Computed values

| Crystal | Space group | Case | Functional | Remark | γ<sub>surf</sub> [J m⁻²] |
|---|---|---|---|---|---|
| InS<sub>3</sub>Sc | I4<sub>1</sub>/amd | (211) facet | DFT-r2SCAN | may be polar | 0.58 |